Simulation summary

1. KNa3Nb4O12 [Im-3m]: r2SCAN (remark: doubtful: the cell and its end members may not have kept one structure) mixing enthalpy with respect to Pm-3m KNbO3 and Pm-3m NaNbO3 1.113 meV atom⁻¹